At the PBEsol on HSE06 geometries level, a substitutional gallium impurity at the titanium site paired with the oxygen vacancy in rutile O2Ti (P42/mnm) (q = +2, S = 1/2, approximately C1 symmetry) shows a total spin population on the Ga atoms of -0.01 electrons, a total spin population on the O atoms of 1.09 electrons and a total spin population on the Ti atoms of -0.08 electrons.
According to r2SCAN on HSE06 geometries, Li on Ga's site next to interstitial Li in wurtzite GaN (P63mc) (charge +1, spin 1, about Cs symmetry) has a total spin population on the Ga atoms of -0.05 electrons, a total spin population on the Li atoms of 0.06 electrons and a total spin population on the N atoms of 2.00 electrons.
At the r2SCAN on HSE06 geometries level, a substitutional gallium impurity at the silicon site paired with a substitutional germanium impurity at the silicon site in low quartz (O2Si) (net charge +1, spin quantum number 1, approx. C1 local symmetry) shows a total spin population on the Ga atoms of -0.02 electrons, a total spin population on the Ge atoms of -0.01 electrons, a total spin population on the O atoms of 2.06 electrons and a total spin population on the Si atoms of -0.03 electrons.
According to r2SCAN on HSE06 geometries, a substitutional tin impurity at the gallium site paired with a native oxygen interstitial in β-Ga2O3 (charge state 0, total spin 1/2, Ga site with CN = 6 (avg. Ga–O 2.00 Å), point group ≈ C1) (remark: this charge is never the stable one) has a total spin population on the Ga atoms of -0.02 electrons, a total spin population on the O atoms of 1.03 electrons and a total spin population on the Sn atoms of -0.01 electrons.
At the DD-PBE0 on HSE06 geometries level, Ga on Mg's site next to Na on Mg's site in MgO (Fm-3m) (charge -1, spin 1/2, about C2v symmetry) (remark: this charge is never the stable one) shows a total spin population on the Ga atoms of 0.41 electrons, a total spin population on the Mg atoms of 0.08 electrons, a total spin population on the Na atoms of 0.00 electrons and a total spin population on the O atoms of 0.51 electrons.
According to PBEsol on HSE06 geometries, Li on Zn's site next to Mg on Zn's site in InGaZnO4 (P2/m) (Ga and Zn ordered in rows, charge 0, spin 1/2, about C1 symmetry) has a total spin population on the Ga atoms of -0.01 electrons, a total spin population on the In atoms of 0.00 electrons, a total spin population on the Li atoms of 0.00 electrons, a total spin population on the Mg atoms of 0.00 electrons, a total spin population on the O atoms of 0.97 electrons and a total spin population on the Zn atoms of 0.04 electrons.
At the DD-PBE0 on HSE06 geometries level, a substitutional mercury impurity at the gallium site in zinc-blende GaP (q = 0, S = 1/2, approximate Cs symmetry) (remark: probably depends on the cell's size; sensitive to the k-mesh) shows a total spin population on the Ga atoms of 0.09 electrons, a total spin population on the Hg atoms of 0.04 electrons and a total spin population on the P atoms of 0.86 electrons.